Calculated properties

compound, symmetry, theory, shortest V–X distance (X any atom) [Å]
LuVO4, "P2/c, monoclinic", DFT-PBEsol, 1.711